Calculated properties

| Formula | System | Theory | Remark | ⁶¹Ni anisotropic hyperfine interaction constant b (A_∥ = a + 2b) [MHz] |
|---|---|---|---|---|
| anatase O₂Ti | Ni_{Ti}, charge -1, spin 1/2, about D2d symmetry, nucleus: Ni with 6 O at 1.85 to 1.99 Å, part of the defect and with the most spin | HSE06 | transition-metal guests' couplings missed their lab check; the orbital term is left out, and may be large | 76.8 |